Simulation summary

## Mg6IrAu5 (space group Cmmm, orthorhombic)
DFT (r2SCAN) results
energy width ΔE of the hyperbolic window: 0.00 eV
mean imaginary part of the interband dielectric function from 800 to 2500 nm: 43

## La2In5Bi5 (space group C2/m)
r2SCAN+rVV10 results
energy width ΔE of the hyperbolic window: 0.00 eV
mean imaginary part of the interband dielectric function from 800 to 2500 nm: 59

## Zr2Fe3Sn (space group P63/mmc, hexagonal)
DFT (r2SCAN) results
energy width ΔE of the hyperbolic window: 0.00 eV
mean imaginary part of the interband dielectric function from 800 to 2500 nm: 41

## Ba2CuAu2 (space group C2/m, monoclinic)
DFT (r2SCAN) results
energy width ΔE of the hyperbolic window: 0.00 eV
mean imaginary part of the interband dielectric function from 800 to 2500 nm: 27

## NbNi6Ga (space group P4/mmm, tetragonal)
DFT (r2SCAN) results
energy width ΔE of the hyperbolic window: 0.00 eV
mean imaginary part of the interband dielectric function from 800 to 2500 nm: 53

## Sc2NiPt (space group P4/mmm, tetragonal)
DFT (r2SCAN) results
energy width ΔE of the hyperbolic window: 0.00 eV
mean imaginary part of the interband dielectric function from 800 to 2500 nm: 13

## Ca2Ag5Zn2 (space group P4/mmm, tetragonal)
DFT (r2SCAN) results
energy width ΔE of the hyperbolic window: 0.00 eV
mean imaginary part of the interband dielectric function from 800 to 2500 nm: 40

## Mg2Ag7ZnSb2 (space group Cmmm)
DFT (r2SCAN) results
energy width ΔE of the hyperbolic window: 0.00 eV
mean imaginary part of the interband dielectric function from 800 to 2500 nm: 38

## Y5ZrN6 (space group C2/m, monoclinic)
DFT (r2SCAN) results
energy width ΔE of the hyperbolic window: 0.00 eV
mean imaginary part of the interband dielectric function from 800 to 2500 nm: 1.2

## HgBiSb (space group I4mm, tetragonal)
r2SCAN+rVV10 results
energy width ΔE of the hyperbolic window: 0.26 eV
mean imaginary part of the interband dielectric function from 800 to 2500 nm: 20

## YSc2Pt2In3 (space group Amm2, orthorhombic)
DFT (r2SCAN) results
energy width ΔE of the hyperbolic window: 0.00 eV
mean imaginary part of the interband dielectric function from 800 to 2500 nm: 38

## BaCu4Zn9 (space group I4/mcm)
DFT (r2SCAN) results
energy width ΔE of the hyperbolic window: 0.00 eV
mean imaginary part of the interband dielectric function from 800 to 2500 nm: 51

## ScCoCu (space group Imma)
DFT (r2SCAN) results
energy width ΔE of the hyperbolic window: 0.00 eV
mean imaginary part of the interband dielectric function from 800 to 2500 nm: 41

## Au3Zn5 (space group C2/m, monoclinic)
DFT (r2SCAN) results
energy width ΔE of the hyperbolic window: 0.00 eV
mean imaginary part of the interband dielectric function from 800 to 2500 nm: 62

## La3Pd2In9 (space group Immm)
DFT (r2SCAN) results
energy width ΔE of the hyperbolic window: 0.00 eV
mean imaginary part of the interband dielectric function from 800 to 2500 nm: 38

## Mo12PtSi3 (space group Pmmm, orthorhombic)
DFT (r2SCAN) results
energy width ΔE of the hyperbolic window: 0.00 eV
mean imaginary part of the interband dielectric function from 800 to 2500 nm: 60